Simulation summary

PET-MAD-S 1.6 (machine-learned potential) run on rhombohedral LiS2Sb (space group R-3, No. 148), V_S^0 center (6-fold site), vs. pure elements, 48 atoms/cell finished: defect formation energy = 1.76 eV
DFT (LDA) run on Cu6Zn6In (space group C2/m), neutral Zn vacancy (site 3 of 3), 26-atom cell, from the pure elements (remark: doubtful: it includes the strain energy of another functional's geometry) finished: defect formation energy = 1.70 eV
MACE-MPA-0 (machine-learned potential) run on monoclinic Ge2LaPt (space group P21/m, No. 11), V_Ge^0 center (4-fold site), vs. pure elements, 32 atoms/cell finished: defect formation energy = 1.42 eV
SevenNet-0 (machine-learned potential) run on Sr3Ca5 (space group R-3m), neutral Sr vacancy (next to 12 Sr), 32-atom cell, Ca-rich finished: defect formation energy = 0.41 eV
MS0 run on hexagonal Ba5Sb3 (space group P63/mcm, No. 193), V_Ba^0 center (14-fold site), supercell of 32 atoms, under antimony-rich conditions (remark: doubtful: it includes the strain energy of another functional's geometry) finished: defect formation energy = -0.94 eV
DFT-r2SCAN run on orthorhombic lithium zinc germanate (space group Pmn21, No. 31), V_Li^0 center, vs. pure elements, 32 atoms/cell finished: defect formation energy = 5.79 eV
DFT-PBEsol run on monoclinic Cu9In2Mg (space group C2/m, No. 12), V_Cu^0 center (site 1 of 3), vs. pure elements, 36 atoms/cell finished: defect formation energy = 0.58 eV
DFT-PBEsol run on CaSb3 (space group C2/m), neutral Ca-on-Sb antisite (3-fold site), 32-atom cell, Sb-rich finished: defect formation energy = 0.85 eV